DFT results

SevenNet-0 (machine-learned potential) run on PbGeSTe (Cm) (remark: doubtful: it relaxed to a cell whose proportions differ from the given one's by over 8%) finished: ΔH_f = -0.29 eV/atom
r²SCAN+SOC run on Ta2Nb4Mo3W3 (Cm) finished: ΔH_f = -0.06 eV/atom
PET-OMat-S (machine-learned potential) run on LiTaOsPb (F-43m) finished: ΔH_f = 0.04 eV/atom
LDA run on InSn7 (I-42m) finished: ΔH_f = 0.06 eV/atom
vdW-DF-C09 run on Sc4PdNi2Cu (R-3m) finished: ΔH_f = -0.56 eV/atom
PET-OMAD-S (machine-learned potential) run on CsGeSbBr6 (P312) finished: ΔH_f = -1.00 eV/atom
vdW-DF3-opt1 run on BePbZn2S4 (I-42m) finished: ΔH_f = -0.79 eV/atom
rev-vdW-DF2 run on WC-type ZrSe (P-6m2) finished: ΔH_f = -1.43 eV/atom